{"formula": "CuNiCoSnS4", "sg": "P2, no. 3", "xc": "r2SCAN+rVV10", "net spin moment [Bohr magnetons per atom]": 0.0}